First-principles data

When Ga2CS in P3m1, no. 156 ((0001) in-plane biaxial strain of +2%) is calculated with PBE, the energy relative to the unstrained cell is 9.465 meV/atom and the mean in-plane stress, positive in tension is 4.529 GPa.
When KMgNiO6I in P312, no. 149 ((0001) in-plane biaxial strain of +1.2%) is calculated with CHGNet 0.3.0+D3(BJ) (machine-learned potential), the energy relative to the unstrained cell is 2.638 meV/atom and the mean in-plane stress, positive in tension is 2.179 GPa.
We ran Stillinger-Weber (force field) on ZnS in P63mc, no. 186 ((0001) in-plane biaxial strain of +4.5%, no out-of-plane cell relaxation) and found that its energy relative to the unstrained cell is 39.22 meV/atom and its mean in-plane stress, positive in tension is 7.103 GPa.
We ran Stillinger-Weber (force field) on HgZn5S4Se2 in Cm, no. 8 ((001) in-plane biaxial strain of +1.5%) and found that its energy relative to the unstrained cell is 3.915 meV/atom and its mean in-plane stress, positive in tension is 1.920 GPa.
We ran PET-OMAD-S (machine-learned potential) on Sr3Hf2SnO9 in P-3m1, no. 164 ((0001) in-plane biaxial strain of +1.6%, no out-of-plane cell relaxation) and found that its energy relative to the unstrained cell is 8.019 meV/atom and its mean in-plane stress, positive in tension is 5.675 GPa.
We ran PET-OMAD-S (machine-learned potential) on Ga2NP in P3m1, no. 156 ((0001) in-plane biaxial strain of +2%, no out-of-plane cell relaxation) and found that its energy relative to the unstrained cell is 9.054 meV/atom and its mean in-plane stress, positive in tension is 4.524 GPa.
We ran PET-OMat-S (machine-learned potential) on HfWTi2O8 in Pmmm (+2.4% biaxial strain in the (001) plane, other dimensions held) and found that its energy relative to the unstrained cell is 22.84 meV/atom and its mean in-plane stress, positive in tension is 12.35 GPa.
When MgZn3O4 in P3m1, no. 156 (uniaxial strain ε = -3% along [0001]) is calculated with PET-MAD-S 1.6 (machine-learned potential), the energy relative to the unstrained cell is 3.999 meV/atom and the uniaxial stress, positive in tension is -3.360 GPa.